When a vacant Ge site near the boundary between SiO2 and a Ge(001) substrate (3.4 Å into Ge from interface 1, 4-fold Ge-coordinated site) is calculated with HSE06 hybrid DFT (remark: one site in one model; not converged with the cell's size; this method missed its lab check), the defect level for the vertical transition from charge -1 to -2, measured from the germanium valence band edge is 0.40 eV, the ionic relaxation energy in charge state -2 after a vertical transition from charge state -1 is 0.22 eV, the defect level for the vertical transition from charge -2 to -1, measured from the germanium valence band edge is 0.04 eV, the ionic relaxation energy in charge state -1 after a vertical transition from charge state -2 is 0.14 eV and the configuration-coordinate difference ΔQ between the -1 and -2 charge states is 5.8 amu^½ Å.